DFT results

| crystal | space group | method | bulk modulus K [GPa] |
|---|---|---|---|
| hexagonal Be₂Co₃Nb₃P | P6̄ | r²SCAN | 200 |